Simulation summary

orthorhombic GeAl2O4 (space group Ama2, #40) by DFT-PBEsol (remark: doubtful) → conduction-band effective mass 1.13 m_e
AgCuIn2S4 (space group I-42m) by DFT-HSE06 → conduction-band effective mass 0.15 m_e
Rb2ZnI3Cl (space group Immm) by DFT (LDA) → conduction-band effective mass 0.41 m_e
orthorhombic MgCa2S3 (space group Immm, #71) by DFT (LDA) → conduction-band effective mass 0.45 m_e
orthorhombic Cs2Rb2KNa3S4 (space group Fmm2, #42) by DFT-PBEsol → conduction-band effective mass 0.28 m_e
monoclinic Au2SiSe3 (space group Cc, #9) by DFT-r2SCAN → conduction-band effective mass 0.67 m_e
orthorhombic Cd4ZnSe2Te3 (space group Imm2, #44) by DFT-PBEsol → conduction-band effective mass 0.05 m_e
tetragonal Sr2IrH5 (space group I4mm, #107) by DFT-r2SCAN (remark: doubtful) → conduction-band effective mass 0.92 m_e
rhombohedral HgHfN2 (space group R-3m, #166) by DFT-PBEsol (remark: doubtful) → conduction-band effective mass 0.39 m_e
Rb4NaH5 (space group R-3m) by DFT-HSE06 (remark: doubtful) → conduction-band effective mass 0.49 m_e
triclinic NbTe2Br2 (space group P-1, #2) by rev-vdW-DF2 → conduction-band effective mass 0.79 m_e
cubic SrCaSn (space group F-43m, #216) by GLLB-SC → conduction-band effective mass 0.43 m_e
tetragonal Li2MgZnAs2 (space group P-4m2, #115), 1/1 superlattice by DFT (LDA) → conduction-band effective mass 0.08 m_e
monoclinic Cd3Zn2STe4 (space group Cm, #8) by HISS → conduction-band effective mass 0.13 m_e
rhombohedral LiK2BiF6 (space group R-3, #148) by WC → conduction-band effective mass 1.72 m_e
tetragonal Al4SnAs2Se (space group I-42m, #121) by DFT-PBEsol (remark: doubtful) → conduction-band effective mass 0.13 m_e